Calculated properties

r²SCAN+rVV10 predicts that a surface O atom (bonded to 3 Zr; 2.6 Å below the adsorbate-free surface's top heavy atom) beside reacted MoO2Cl2 (split into ClMoO2 (on O and Zr) and Cl (on Zr)) on bare, unpassivated (001) surface of the monoclinic polymorph of ZrO<sub>2</sub> (at a coverage of 0.93/nm²) (remark: the surface is metastable, as it has a lower form; other products may be lower) has a smallest bond length d(O–Zr) of 2.06 Å and a largest bond length d(O–Zr) of 2.30 Å.
r²SCAN+rVV10 gives the band of the bend of NH bonded to two Si (mixed with the torsion of OH bonded to Si; the lower in wavenumber of 2 such; 2 modes per cell) at the reacting site before the step O-H* + HfCl4 → O-HfCl3* + HCl on β-Si3N4(0001) with 6.0 OH and 6.0 NH per nm² (1.5 nm² cell) a share of the assigned vibration in the band of 72 %.
HSE06-D3(BJ)//r²SCAN+rVV10 predicts that the reaction Br* + H* → HBr(g) (recombinative desorption) at two neighbouring top atoms (Ge-Br and Sn-H) on otherwise H-covered Ge(111) (1.25 nm² cell) (remark: r2SCAN+rVV10 missed its lab check on barriers; no saddle was found) has an energy barrier of 2.25 eV.
ωB97M-V/SMD//B3LYP-D4 predicts that the aqueous oxidation of the Ge-Si bond of Ge(OH)3-SiH3 (a cluster model of SiGe) by peracetic acid (3 further explicit waters, etchant at 1 mol/L, multistep oxidation) (remark: this method missed its lab check) has a Gibbs energy of the first transition state relative to the separated reactants (Si-O forms, Ge-Si breaks and 3 H transfers, 25 °C) of 66.6 kJ/mol, a relative Gibbs free energy of the intermediate at 25 °C (bond broken and not replaced, separated reactants = 0) of 2.6 kJ/mol and a Gibbs energy of the second transition state relative to the separated reactants (Ge-O forms, O-O breaks and H transfer, 25 °C) of 35.0 kJ/mol.
r²SCAN predicts that layered hexagonal AlN co-doped with 12.5 cat% Mg and 12.5 cat% Ge, held flat (zero stress, one Al<sub>36</sub>Mg<sub>6</sub>Ge<sub>6</sub>N<sub>48</sub> special quasirandom structure (SQS)) (remark: not checked against measurements) has an energy above the wurtzite phase of 243.6 meV per formula unit.
DD-r²SCAN predicts that the Ga-vacancy pair (Ga<sub>Hf</sub>–v<sub>O</sub>) in HfZrO<sub>4</sub> (HZO) (Pc, No. 7) (O site, CN = 2 Hf + 1 Zr, ⟨d⟩ = 2.11 Å, M = 0 μB (q = -1) and 1 μB (q = -2)) (remark: the host also self-traps holes; such values missed their lab check) has a vertical photoluminescence energy for hole capture at charge -2 of 4.57 eV.
HSE06 ΔSCF on r²SCAN+rVV10 geometries predicts that a Si atom (in Cl2Si; bonded to 2 Cl, and to 2 O of the surface) of reacted SiCl4 (split into Cl2Si (on O) and 2 × Cl (on Ga)) on pristine β-Ga<sub>2</sub>O<sub>3</sub>(010) (at a coverage of 0.73/nm²) (remark: not checked against measurements; the surface is metastable, as it has a lower form; other products may be lower) has a Si 2p3/2 core-level shift with respect to Si bound to 4 Cl atoms in gaseous SiCl<sub>4</sub> of -1.50 eV.
r²SCAN gives a Zn atom (bonded to 4 O; 3.40 Å from the defect) at an O vacancy with one H 2.1 Å away (charge -1; as H on metal; the missing O was bonded to 1 Ga and 3 Zn; the metals nearest to the vacant site are Ga at 1.5 Å, Zn at 1.7 Å, Zn at 1.8 Å, Zn at 2.0 Å and Zn at 3.3 Å) in amorphous phase of In-Ga-Zn-O with 1:1:2 cation stoichiometry (remark: not checked against measurements; a learned potential made the glass; it may ionize in a larger cell; metals trap two of the electrons, and in HSE06 such forms are almost never as stable as charge +1; without the cell's charged background, about 0.2 eV higher per unit of positive charge; with the core hole its sign may differ) an initial-state ΔBE(Zn 1s) vs. the Zn mean in the defect-free film of 0.07 eV and an initial-state contribution to the Zn 1s binding energy shift, referenced to the same atom with no defect present of 0.12 eV.
ωB97M-V//ωB97X-D3(BJ) gives the gas-phase dissociation Sc(tBu)Cl2⁻ → ScCl2⁻ + tBu (remark: not checked against measurements) a dissociation energy at 0 K of 2.23 eV.
binary-encounter-Bethe (BEB) theory on G0W0 levels//ωB97X-D3(BJ) predicts that gaseous BCl(NMe2) (name: chloro(dimethylamido)boron) (remark: not checked against measurements) has an electron-impact ionization rate constant (Maxwellian EEDF, T<sub>e</sub> = 2 eV) of 4.2e-16 m³/s, an electron-impact ionization rate constant (Maxwellian EEDF, T<sub>e</sub> = 3 eV) of 3e-15 m³/s, an electron-impact ionization rate constant (Maxwellian EEDF, T<sub>e</sub> = 5 eV) of 1.9e-14 m³/s and an electron-impact ionization rate constant (Maxwellian EEDF, T<sub>e</sub> = 10 eV) of 9.5e-14 m³/s.
rev-vdW-DF2 gives an ordered monolayer of the phosphonic acid C8H19O3P (R-PO(OH)2 → RPO3H* + ½ H2, R = octyl) on bare ZrN(100) surface (packing density 3.18 molecules/nm², 1 per supercell) a number of gauche defects in the tails of 0 per cell, an average number of molecule–surface bonds of 2 per molecule and a mean d(O_mol–Zr_surf) of 2.21 Å.
rev-vdW-DF2 predicts that the elementary step HCN* → CH* + N* at the Si/Ti-terminated (0001) surface of Ti<sub>5</sub>Si<sub>3</sub> (remark: this method missed its lab check; the program warned about an electronic state) has an activation energy (E<sub>a</sub>) relative to the adsorbed reactant state of 1.58 eV and a transition-state energy relative to the gas-phase reactant of -2.62 eV.